Fe3PdP8 [P2/m]; DFT-r2SCAN; volume: 13.4 Å³/atom
PtBi3Te [P2_1/m]; r2SCAN+rVV10; wavelength (dip in reflectance): 510 nm; reflectance (dip in reflectance): 58 %
KCaLaH6 [P-6]; DFT-r2SCAN; mean electron effective mass: 1.40 m_e
TlPb2Cl5 [P21/c]; r2SCAN+rVV10 shifted to the HSE06 gap; refractive index at long wavelengths: 2.17; electronic permittivity: 4.70; refractive index at 589 nm: 2.25; birefringence at long wavelengths: 0.030; birefringence at 589 nm: 0.033; Abbe number: 20
PuSbCl6 [R-3]; DFT-HSE06; calculated band gap: 2.94 eV
ordered LaPd2Sn0.5Si1.5 [P-4m2]; DFT-r2SCAN; volume: 19.4 Å³/atom
SrZr4Se8 [R-3m]; r2SCAN+rVV10; volume: 27.7 Å³/atom
Ba3Mn2WO9 [P-3m1]; r2SCAN+U; field gradient Vzz (Mn): -0.33 ×10²¹ V/m²; field gradient's asymmetry (Mn): 0.00; quadrupole coupling size (Mn): 2.65 MHz; highest NQR line (Mn): 0.795 MHz; field gradient Vzz (W): 0.41 ×10²¹ V/m²; field gradient's asymmetry (W): 0.00
Zr2NbGe [P4/mmm]; DFT-r2SCAN; reflectance (450 nm): 55 %; reflectance (550 nm): 54 %; reflectance (633 nm): 54 %; reflectance (650 nm): 54 %
C25H27N3O4 [P1]; r2SCAN+rVV10; elastic constant (C44): 5.2 GPa; elastic constant (C55): 4.0 GPa; elastic constant (C66): 3.8 GPa; elastic constant (C14): -0.1 GPa; elastic constant (C15): -1.4 GPa; elastic constant (C16): -0.6 GPa
Ca2Ir3PtSn4 [P-4m2]; DFT-r2SCAN; resistivity times mean free path along worst axis: 37.6 ×10⁻¹⁶ Ω m²
TiTaMoO6 [P-31c]; DFT-HSE06; sizes of the largest moments within atomic spheres (Mo): 1.79 μB
C12H8BrCuN2 [P-1]; r2SCAN+rVV10; hole mass (along a): 3.2 m_e; hole mass (at 4° from the normal to the ac plane): 13 m_e
CmH2At [R-3m]; r2SCAN+rVV10; energy above hull: 3 meV/atom; density: 9.84 g/cm³; net moment: 0.00 μB per formula unit; formation energy with spin-orbit coupling: -0.815 eV/atom
Ca2Si5N8 [P2_1]; DFT-r2SCAN; electrons per atom (filled shells, Si 3p): 1.1; band centre from the valence band top (filled shells, Si 3p): -5.02 eV; electrons per atom (filled shells, N 2p): 4.6; band centre from the valence band top (filled shells, N 2p): -3.32 eV
SrLaB12 [P4/mmm]; DFT-r2SCAN; resistivity times mean free path along worst axis: 33.0 ×10⁻¹⁶ Ω m²
Cs4YAc3O8 [R-3m]; DFT-r2SCAN; electrons per atom (filled shells, Cs 5p): 5.9; band centre from the valence band top (filled shells, Cs 5p): -8.29 eV; electrons per atom (filled shells, Y 4d): 1.2; band centre from the valence band top (filled shells, Y 4d): -1.52 eV; electrons per atom (filled shells, Ac 6d): 1.2; band centre from the valence band top (filled shells, Ac 6d): -1.66 eV
Sc5Rh4Ir [P4/mmm]; DFT-r2SCAN (remark: metallic, and in good metals electrons carry most of the heat); bulk over shear modulus: 2.36; longitudinal sound speed: 5.43 km/s; transverse sound speed: 2.82 km/s; mean sound speed: 3.16 km/s; Debye temperature: 369 K; minimum lattice thermal conductivity: 0.95 W/(m K)
Co3IrGa4 [I4/mmm]; DFT-r2SCAN; plasma frequency: 4.63 eV; rms Fermi velocity: 6.13 ×10⁵ m/s; resistivity times mean free path: 15.3 ×10⁻¹⁶ Ω m²; lowest plasma frequency: 3.84 eV; highest plasma frequency: 4.98 eV; resistivity times mean free path along best axis: 13.0 ×10⁻¹⁶ Ω m²
Sc8CAs3S3 [R-3m]; DFT-r2SCAN (remark: metallic, and in good metals electrons carry most of the heat); bulk over shear modulus: 1.43; longitudinal sound speed: 6.57 km/s; transverse sound speed: 3.95 km/s; mean sound speed: 4.37 km/s; Debye temperature: 484 K; minimum lattice thermal conductivity: 1.1 W/(m K)
Pu2H2Br3Cl [P3m1]; r2SCAN+rVV10; field gradient Vzz (Cl): 0.66 ×10²¹ V/m²; field gradient's asymmetry (Cl): 0.38; quadrupole coupling size (Cl): 1.30 MHz; highest NQR line (Cl): 0.665 MHz
Cs3Rb3Zn2O5 [Cm]; DFT-r2SCAN; nearest neighbours (Zn–O): 1.87 Å; nearest neighbours (Cs–O): 2.80 Å; nearest neighbours (Rb–O): 2.84 Å
Sr2Rh6As5 [I4/mmm]; DFT-r2SCAN; mean interband ε2 from 800 to 2500 nm: 27
In8Te12S3 [C2/c]; r2SCAN+rVV10; volume: 32.3 Å³/atom
ScCo2B2C [I4/mmm]; r2SCAN + SOC; orbital moments (spins along c, Co): 0.034 μB; orbital moments (spins along a, Co): 0.047 μB
Al2TeSeCl2 [Cm]; r2SCAN+rVV10; mean Bader basin volume (Al): 6.2 Å³; mean Bader basin volume (Te): 45.9 Å³; mean Bader basin volume (Se): 40.9 Å³; mean Bader basin volume (Cl): 36.1 Å³
ordered CuGaTe1.5Se0.5 [C2]; r2SCAN+rVV10; elastic constant (C11): 99.0 GPa; elastic constant (C12): 48.3 GPa; elastic constant (C13): 35.7 GPa; elastic constant (C22): 85.4 GPa; elastic constant (C23): 49.0 GPa; elastic constant (C33): 98.2 GPa
CsInPu2Cl8 [P2/m]; DFT-HSE06; calculated band gap: 3.41 eV
C12H8CdN10S2 [Aea2]; r2SCAN+rVV10; hole mass (along a): 4.6 m_e
BaMnBr5 [C2/c]; r2SCAN+U+rVV10; volume: 29.4 Å³/atom
BaMg3Ga2 [C2/m]; DFT-r2SCAN; formation energy: -0.32 eV/atom
La3Ti2TaO11 [Pmc2_1]; DFT-r2SCAN; bulk over shear modulus: 2.00; longitudinal sound speed: 6.01 km/s; transverse sound speed: 3.29 km/s; mean sound speed: 3.67 km/s; Debye temperature: 464 K; minimum lattice thermal conductivity: 1.3 W/(m K)